Calculated properties

compound, system, functional, remark, highest harmonic normal-mode frequency of the gas species with the glass network fixed [cm-1], rigid-host harmonic frequency ω of guest mode 2 (in descending order of frequency) [cm-1], 3rd highest harmonic normal-mode frequency of the gas species with the glass network fixed [cm-1], "ω_harm of the guest (4th highest mode, fixed host) [cm-1]", "ω_harm of the guest (5th highest mode, fixed host) [cm-1]", "ω_harm of the guest (6th highest mode, fixed host) [cm-1]"
SiO2 glass, "one NH3 molecule, at one cell's bottleneck, in a ring of 9 Si and 9 O atoms, centred 2.48 Å from the nearest atom of the undisturbed glass, closest contact H to O 2.27 Å, at the transition state", r²SCAN+rVV10, a learned potential made the glass, 3590, 3570, 3450, 1650, 1640, 1080